Simulation summary

compound  symmetry  case  theory  remark  result
PbCd5Se5Te  Cm, no. 8  -  PBE  -  calculated direct band gap 1.259 eV
ZrSiC2  P3m1, no. 156  -  PBE0@PBE  -  calculated Eg 2.11 eV
ZnPbO2  P4mm  -1% uniaxial strain along [100]  LDA  doubtful  effective mass of electrons 0.60 mₑ
Li4Cr3MnO8  P-1, no. 2  -  r²SCAN  -  largest atomic spin magnetic moment 3.710 Bohr magnetons